Calculated properties

RPBE//r²SCAN+rVV10 gives an inhibitor layer of butyltrihydroxysilane (bound by Si(nBu)(OH)3 → SiC4H11O3* + ½ H2) on clean copper (111) surface (supercell area of 1.48 nm²) (remark: r2SCAN+rVV10 missed its lab check on layers' densities and losses) a differential adsorption reaction energy per molecule, 0 → 0.7 molecules/nm² (negative = exothermic) of 0.80 eV, a differential adsorption reaction energy per molecule, 0.7 → 1.3 molecules/nm² (negative = exothermic) of 0.61 eV, a differential adsorption reaction energy per molecule, 1.3 → 2 molecules/nm² (negative = exothermic) of 0.84 eV, a differential adsorption reaction energy per molecule, 2 → 2.7 molecules/nm² (negative = exothermic) of 1.20 eV, a differential adsorption reaction energy per molecule, 2.7 → 3.4 molecules/nm² (negative = exothermic) of -0.17 eV and a differential adsorption reaction energy per molecule, 3.4 → 4 molecules/nm² (negative = exothermic) of 1.32 eV.
r²SCAN+rVV10 on rev-vdW-DF2 geometries gives an ordered monolayer of the thiol C7H8S (R-SH → RS* + ½ H2, R = benzyl) on bare Au(111) substrate (remark: not checked against measurements; without the metal adatoms that real thiolates bind; without the herringbone reconstruction; a small difference, which magnifies errors) an incremental reaction energy per added molecule (3.43 → 3.92 nm⁻², negative if exothermic) of -0.9 eV and an incremental reaction energy per added molecule (3.92 → 4.58 nm⁻², negative if exothermic) of -1.5 eV.
r²SCAN+rVV10 predicts that an inhibitor layer of HCOOH (bound by HCOOH + OH* → CHO2* + H2O) on non-crystalline SiO2 with 4.1 surface OH groups per square nanometer (supercell area of 1.45 nm²) (remark: this method missed its lab check on layers' densities and losses; one patch of a glass that a learned potential made; the slab has a lower form) has a differential adsorption reaction energy per molecule, 0 → 0.7 molecules/nm² (negative = exothermic) of -0.04 eV, a differential adsorption reaction energy per molecule, 0.7 → 1.4 molecules/nm² (negative = exothermic) of 0.13 eV, a differential adsorption reaction energy per molecule, 1.4 → 2.1 molecules/nm² (negative = exothermic) of 0.33 eV, a differential adsorption reaction energy per molecule, 2.1 → 2.8 molecules/nm² (negative = exothermic) of 0.29 eV and a differential adsorption reaction energy per molecule, 2.8 → 3.4 molecules/nm² (negative = exothermic) of 0.40 eV.
r²SCAN+rVV10 on rev-vdW-DF2 geometries gives an ordered monolayer of the thiol C12H26S (R-SH → RS* + ½ H2, R = dodecyl) on bare Ir(111) substrate (remark: not checked against measurements; a thicker slab probably binds a little more strongly; a small difference, which magnifies errors) an incremental reaction energy per added molecule (3.93 → 4.49 nm⁻², negative if exothermic) of -2.6 eV and an incremental reaction energy per added molecule (4.49 → 5.24 nm⁻², negative if exothermic) of -1.2 eV.
optB88-vdW on rev-vdW-DF2 geometries gives an ordered monolayer of the thiol C11H24OS (R-SH → RS* + H*, R = 11-hydroxyundecyl, H* on a surface anion) on bare m-HfO2(001) surface (remark: not checked against measurements; a small difference, which magnifies errors; at one density or more, includes a rearrangement of the surface) an incremental reaction energy per added molecule (2.53 → 3.79 nm⁻², negative if exothermic) of -3.1 eV.
r²SCAN+rVV10 gives an inhibitor layer of butanethiol (bound by BuSH + OH* → C4H9S* + H2O) on Cu2O(100) with 5.6 bridging OH per nm² (a model of copper's native oxide) (1.43 nm² cell) (remark: this method missed its lab check on layers' densities and losses) a differential adsorption reaction energy per molecule, 0 → 0.7 molecules/nm² (negative = exothermic) of -1.26 eV, a differential adsorption reaction energy per molecule, 0.7 → 1.4 molecules/nm² (negative = exothermic) of -1.30 eV, a differential adsorption reaction energy per molecule, 1.4 → 2.1 molecules/nm² (negative = exothermic) of -1.38 eV, a differential adsorption reaction energy per molecule, 2.1 → 2.8 molecules/nm² (negative = exothermic) of -1.35 eV, a differential adsorption reaction energy per molecule, 2.8 → 3.5 molecules/nm² (negative = exothermic) of -1.25 eV and a differential adsorption reaction energy per molecule, 3.5 → 4.2 molecules/nm² (negative = exothermic) of -1.30 eV.
HSE06-D3(BJ)//r²SCAN+rVV10 gives an inhibitor layer of butanethiol (bound by BuSH + OH* → C4H9S* + H2O) on hydroxylated w-ZnO(0001) with 5.6 bridging OH nm⁻² (supercell area of 1.44 nm²) (remark: r2SCAN+rVV10 missed its lab check on layers' densities and losses) a differential adsorption reaction energy per molecule, 0 → 0.7 molecules/nm² (negative = exothermic) of -0.96 eV, a differential adsorption reaction energy per molecule, 0.7 → 1.4 molecules/nm² (negative = exothermic) of -0.98 eV, a differential adsorption reaction energy per molecule, 1.4 → 2.1 molecules/nm² (negative = exothermic) of -1.12 eV, a differential adsorption reaction energy per molecule, 2.1 → 2.8 molecules/nm² (negative = exothermic) of -1.09 eV, a differential adsorption reaction energy per molecule, 2.8 → 3.5 molecules/nm² (negative = exothermic) of -0.77 eV and a differential adsorption reaction energy per molecule, 3.5 → 4.2 molecules/nm² (negative = exothermic) of -1.30 eV.
r²SCAN+rVV10 predicts that an inhibitor layer of dichlorodimethylsilane (bound by SiMe2Cl2 + H* → SiC2H6Cl* + HCl) on non-crystalline Al2O3 with 7.2 surface OH groups per square nanometer (supercell area of 1.11 nm²) (remark: this method missed its lab check on layers' densities and losses; one patch of a glass that a learned potential made; the slab has a lower form) has a differential adsorption reaction energy per molecule, 0 → 0.9 molecules/nm² (negative = exothermic) of -0.74 eV, a differential adsorption reaction energy per molecule, 0.9 → 1.8 molecules/nm² (negative = exothermic) of -0.75 eV, a differential adsorption reaction energy per molecule, 1.8 → 2.7 molecules/nm² (negative = exothermic) of -0.41 eV, a differential adsorption reaction energy per molecule, 2.7 → 3.6 molecules/nm² (negative = exothermic) of 0.12 eV and a differential adsorption reaction energy per molecule, 3.6 → 4.5 molecules/nm² (negative = exothermic) of 2.40 eV.
r²SCAN+rVV10 gives an inhibitor layer of butanal (bound by butanal → C4H7O* + ½ H2) on clean cobalt (0001) surface (supercell area of 1.47 nm²) (remark: this method missed its lab check on layers' densities and losses) a differential adsorption reaction energy per molecule, 4.1 → 4.8 molecules/nm² (negative = exothermic) of -1.05 eV, a differential adsorption reaction energy per molecule, 4.8 → 5.4 molecules/nm² (negative = exothermic) of -0.49 eV, a differential adsorption reaction energy per molecule, 5.4 → 6.1 molecules/nm² (negative = exothermic) of -0.59 eV and a differential adsorption reaction energy per molecule, 6.1 → 6.8 molecules/nm² (negative = exothermic) of 1.05 eV.
rev-vdW-DF2 predicts that an ordered monolayer of the thiol C4H10S (R-SH → RS* + ½ H2, R = butyl) on bare Ni(111) (remark: not checked against measurements; a small difference, which magnifies errors) has an incremental reaction energy per added molecule (3.85 → 4.81 nm⁻², negative if exothermic) of -2.0 eV and an incremental reaction energy per added molecule (4.81 → 5.50 nm⁻², negative if exothermic) of -1.7 eV.
rev-vdW-DF2 predicts that an ordered monolayer of the thiol C12H26S (R-SH → RS* + H*, R = dodecyl, H* on a surface anion) on bare rutile TiO2(110) (remark: not checked against measurements; sensitive to the slab's thickness; a small difference, which magnifies errors; at one density or more, not every molecule is bonded to the surface; at one density or more, protons moved, so the layer isn't quite the equation's product) has an incremental reaction energy per added molecule (3.49 → 5.23 nm⁻², negative if exothermic) of -1.1 eV.
r²SCAN+rVV10 on rev-vdW-DF2 geometries predicts that an ordered monolayer of the amine C18H39N (R-NH2 → RNH2*, R = octadecyl) on bare Mo(110) substrate (remark: not checked against measurements; a small difference, which magnifies errors) has an incremental reaction energy per added molecule (3.58 → 4.09 nm⁻², negative if exothermic) of -1.8 eV and an incremental reaction energy per added molecule (4.09 → 4.77 nm⁻², negative if exothermic) of -2.1 eV.
RPBE//r²SCAN+rVV10 predicts that an inhibitor layer of 1,3-dimethylimidazol-2-ylidene (bound by IMe → C5H7N2* + ½ H2) on clean tungsten (110) surface (supercell area of 1.48 nm²) (remark: r2SCAN+rVV10 missed its lab check on layers' densities and losses) has a differential adsorption reaction energy per molecule, 0 → 0.7 molecules/nm² (negative = exothermic) of -1.19 eV, a differential adsorption reaction energy per molecule, 0.7 → 1.3 molecules/nm² (negative = exothermic) of -1.17 eV, a differential adsorption reaction energy per molecule, 1.3 → 2 molecules/nm² (negative = exothermic) of -0.27 eV and a differential adsorption reaction energy per molecule, 2 → 2.7 molecules/nm² (negative = exothermic) of -0.04 eV.
rev-vdW-DF2 predicts that an ordered monolayer of the amine C10H6F17N (R-NH2 → RNH2*, R = 1H,1H,2H,2H-perfluorodecyl) on bare m-WO3(001) surface (remark: not checked against measurements; a small difference, which magnifies errors) has an incremental reaction energy per added molecule (1.84 → 3.69 nm⁻², negative if exothermic) of -2.1 eV.
r²SCAN+rVV10 gives an inhibitor layer of (dimethylamino)trimethylsilane (bound by SiMe3(NMe2) + H* → SiC3H9* + C2H7N) on hydroxylated monoclinic ZrO2(-111), with 4.5 bridging OH per nm² (1.33 nm² cell) (remark: this method missed its lab check on layers' densities and losses) a differential adsorption reaction energy per molecule, 0 → 0.8 molecules/nm² (negative = exothermic) of -1.03 eV, a differential adsorption reaction energy per molecule, 0.8 → 1.5 molecules/nm² (negative = exothermic) of -1.06 eV, a differential adsorption reaction energy per molecule, 1.5 → 2.3 molecules/nm² (negative = exothermic) of -1.09 eV, a differential adsorption reaction energy per molecule, 2.3 → 3 molecules/nm² (negative = exothermic) of -0.95 eV and a differential adsorption reaction energy per molecule, 3 → 3.8 molecules/nm² (negative = exothermic) of 0.84 eV.
HSE06-D3(BJ)//r²SCAN+rVV10 predicts that an inhibitor layer of butanethiol (bound by BuSH + OH* → C4H9S* + H2O) on w-CoO(0001) with a bridging OH density of 5.7 × 10¹⁴ cm⁻² (Co native oxide model) (supercell area of 1.40 nm²) (remark: r2SCAN+rVV10 missed its lab check on layers' densities and losses) has a differential adsorption reaction energy per molecule, 0 → 0.7 molecules/nm² (negative = exothermic) of -0.94 eV, a differential adsorption reaction energy per molecule, 0.7 → 1.4 molecules/nm² (negative = exothermic) of -0.99 eV, a differential adsorption reaction energy per molecule, 1.4 → 2.1 molecules/nm² (negative = exothermic) of -0.98 eV, a differential adsorption reaction energy per molecule, 2.1 → 2.8 molecules/nm² (negative = exothermic) of -0.97 eV, a differential adsorption reaction energy per molecule, 2.8 → 3.6 molecules/nm² (negative = exothermic) of -0.26 eV and a differential adsorption reaction energy per molecule, 3.6 → 4.3 molecules/nm² (negative = exothermic) of -1.02 eV.
r²SCAN+rVV10 gives an inhibitor layer of aniline (bound by aniline → C6H6N* + ½ H2) on clean ruthenium (0001) surface (supercell area of 1.57 nm²) (remark: this method missed its lab check on layers' densities and losses) a differential adsorption reaction energy per molecule, 0 → 0.6 molecules/nm² (negative = exothermic) of -2.85 eV, a differential adsorption reaction energy per molecule, 0.6 → 1.3 molecules/nm² (negative = exothermic) of -2.80 eV, a differential adsorption reaction energy per molecule, 1.3 → 1.9 molecules/nm² (negative = exothermic) of -2.39 eV and a differential adsorption reaction energy per molecule, 1.9 → 2.5 molecules/nm² (negative = exothermic) of -0.82 eV.
RPBE//r²SCAN+rVV10 gives an inhibitor layer of isopropanol (bound by iPrOH → C3H7O* + ½ H2) on clean (100)-oriented TiN surface (supercell area of 1.78 nm²) (remark: r2SCAN+rVV10 missed its lab check on layers' densities and losses; its electronic state is in doubt) a differential adsorption reaction energy per molecule, 0 → 0.6 molecules/nm² (negative = exothermic) of -0.49 eV, a differential adsorption reaction energy per molecule, 0.6 → 1.1 molecules/nm² (negative = exothermic) of -0.63 eV, a differential adsorption reaction energy per molecule, 1.1 → 1.7 molecules/nm² (negative = exothermic) of -0.42 eV, a differential adsorption reaction energy per molecule, 1.7 → 2.2 molecules/nm² (negative = exothermic) of -0.45 eV, a differential adsorption reaction energy per molecule, 2.2 → 2.8 molecules/nm² (negative = exothermic) of -0.73 eV and a differential adsorption reaction energy per molecule, 2.8 → 3.4 molecules/nm² (negative = exothermic) of -0.30 eV.